{"compound": "wurtzite GaN", "system": "Li_Ga-S_N complex, charge +1, spin 1, about Cs symmetry, nucleus: Ga with 4 N at 1.92 to 1.98 Å, 1.98 Å from the atom with the most spin, mean of 2 alike", "method": "r2SCAN on HSE06 geometries", "remark": "the isotropic part lacks core polarization; in a test radical the isotropic part was over 25% off the all-electron value", "⁶⁹Ga isotropic hyperfine coupling [MHz]": -53.2, "⁶⁹Ga anisotropic hyperfine parameter b (A∥ = a + 2b) [MHz]": 1.70}